Simulation summary

DFT (r2SCAN) run on NiAs-type PtSn [P63/mmc], neutral Pt vacancy, 32-atom cell, Sn-rich finished: defect formation enthalpy ΔH_f = 0.3 eV